Calculated properties

At the r2SCAN+rVV10 level, GeLi₂Se₃ (Cmc2₁, #36) shows a volume of 23.5 Å³ per atom.